trigonal Te, (0001) slab, d_slab = 6.0 Å by PBEsol+D3 (remark: doubtful: it includes the strain energy of another functional's geometry) → γ_surf 0.39 J/m^2
ordered Sr0.5Ca0.5Te (P4/mmm), (110) slab, d_slab = 19.4 Å by PBEsol+D3(BJ) → γ_surf 0.62 J/m^2
C14 Laves phase HfCr2, (10-10) slab, d_slab = 13.0 Å by r2SCAN+rVV10 (remark: doubtful: it includes the strain energy of another functional's geometry) → γ_surf 3.13 J/m^2
Ge3Si2C (Cm), (010) surface, 5.4 Å film by PBE (remark: doubtful: it includes the strain energy of another functional's geometry) → γ_surf 1.03 J/m^2
NaLuO2 (I4_1/amd), (001) slab, d_slab = 5.0 Å by vdW-DF-C09 (remark: doubtful: it includes the strain energy of another functional's geometry) → γ_surf 1.16 J/m^2
stishovite (SiO2) (P42/mnm), (110) surface, 8.8 Å film by PBE (remark: doubtful: it includes the strain energy of another functional's geometry) → γ_surf 1.16 J/m^2; vs experiment: SiO2 (phase not stated): mean surface energy 0.287 J/m² (surface free energy in vacuo)
B33 ZrNi (Cmcm), (001) surface, 4.1 Å film by MACE-MPA-0 (machine-learned potential) → γ_surf 1.77 J/m^2
TiB (Pnma), (001) slab, d_slab = 6.8 Å by PBEsol → γ_surf 3.40 J/m^2